ε-NbN (P63/mmc) by r2SCAN meta-GGA => orbital-resolved DOS at E_F for Nb 4d (eV⁻¹ per Nb atom) 0.20, orbital-resolved DOS at E_F for N 2p (eV⁻¹ per N atom) 0.042